With DFT (PBEsol), we obtain for CoPdRhZr (Pmmm) (remark: without LO-TO splitting) a highest-frequency Γ mode without LO–TO splitting of 231 cm^-1.